First-principles data

formula, symmetry, functional, result
BaRuIn3, "Pm-3m, No. 221", DFT (r2SCAN), nearest neighbours (Ru–In) 2.59 Å; nearest neighbours (Ba–In) 3.67 Å
La2MgAg3Ga4, P-4m2, DFT (r2SCAN), interband ε2 (0.5 eV) 56; interband ε2 (0.75 eV) 41; interband ε2 (1 eV) 27; interband ε2 (1.25 eV) 23; interband ε2 (1.5 eV) 17; interband ε2 (2 eV) 14
Y4NiSn8, "Pmm2, No. 25", DFT (r2SCAN), shear modulus 40.4 GPa; Young's modulus 101 GPa; Poisson ratio 0.25; density 6.97 g/cm³; hydrostatic bulk modulus 66.6 GPa; universal anisotropy index 0.27
MgCu5Al2, "P4/mmm, No. 123", DFT (r2SCAN), plasma frequency 8.04 eV; rms Fermi velocity 11.7 ×10⁵ m/s; resistivity times mean free path 8.99 ×10⁻¹⁶ Ω m²; lowest plasma frequency 7.75 eV; highest plasma frequency 8.18 eV; resistivity times mean free path along best axis 8.65 ×10⁻¹⁶ Ω m²